First-principles data

| crystal | space group | case | functional | remark | result |
|---|---|---|---|---|---|
| barium zirconium tin oxide Ba$_{6}$ZrSnO$_{2}$ | No. 123 | - | PBEsol | - | density of states within about 0.2 eV of the Fermi level 1.167 states/eV per atom |
| ordered Si$_{0.5}$Ge$_{0.5}$ | No. 194 | - | revPBE | - | density of states within about 0.2 eV of the Fermi level 0.372 states/eV per atom; mean Fermi velocity 11.37 10⁵ m/s; energy relative to the P3m1 structure 326.1 meV/atom |
| V-W compound VW$_{3}$ | No. 65 | +0.5% biaxial strain parallel to (001) | PBE+SOC | - | density of states within about 0.2 eV of the Fermi level 0.462 states/eV per atom |
| trigonal platinum dibismuthide | No. 157 | - | PBEsol | - | density of states within about 0.2 eV of the Fermi level 0.401 states/eV per atom |
| W-Ta compound WTa$_{7}$ | No. 10 | - | PBEsol | - | density of states within about 0.2 eV of the Fermi level 1.139 states/eV per atom |
| Rh-Pt-Ni compound RhPt$_{2}$Ni | No. 156 | cell parameters taken from RhCo$_{2}$Ni | PBE | - | density of states within about 0.2 eV of the Fermi level 1.548 states/eV per atom; mean Fermi velocity 3.003 10⁵ m/s; spin polarisation near the Fermi level -5.35 %; largest spin moment on one atom 0.575 μB; Drude plasma energy (mean over directions) 6.686 eV; Drude plasma energy (in the basal plane) 7.125 eV |
| ordered HfS$_{0.5}$SeTe$_{0.5}$ | No. 156 | under +3.38% shear between [11-20] and [0001] | PBE | doubtful | density of states within about 0.2 eV of the Fermi level 0.162 states/eV per atom |
| TaNbW2C2N2 | #25 | (001) in-plane biaxial strain of +4.5%, no out-of-plane cell relaxation | r²SCAN | - | density of states within about 0.2 eV of the Fermi level 0.066 states/eV per atom; energy relative to the unstrained cell 113.8 meV/atom; mean in-plane stress, positive in tension 34.53 GPa |
| InCuF$_{2}$Cl$_{2}$ | No. 99 | cell parameters taken from LuCuF$_{2}$Cl$_{2}$ | r²SCAN+rVV10 | - | density of states within about 0.2 eV of the Fermi level 0.218 states/eV per atom |
| ordered CdS$_{0.5}$Se$_{0.25}$Te$_{0.25}$ | No. 99 | - | optB86b-vdW | - | density of states within about 0.2 eV of the Fermi level 0.124 states/eV per atom |
| CuMnS2 | R-3m | on the lattice of CuMnSe2 | PBEsol | - | density of states within about 0.2 eV of the Fermi level 0.338 states/eV per atom; mean Fermi velocity 5.412 10⁵ m/s; spin polarisation near the Fermi level 99.71 %; largest spin moment on one atom 4.482 μB |
| 1T-TiTe2 | P-3m1 | at 1 GPa | PBE+D3(BJ) | - | density of states within about 0.2 eV of the Fermi level 0.470 states/eV per atom; mean Fermi velocity 4.719 10⁵ m/s; Drude plasma energy (mean over directions) 3.594 eV; Drude plasma energy (in the basal plane) 4.072 eV; Drude plasma energy (along c) 2.365 eV; resistivity times mean free path, ρλ (mean over directions) 19.52 10⁻¹⁶ Ω m² |